Calculated properties

monoclinic Ti(SO₃)₂ in P2₁/c, monoclinic, at 300 kelvin by r2SCAN+U -> four-phonon percentage of the total scattering rate of heat-carrying phonons 15, 100 × κ_C/(κ_P + κ_C) 26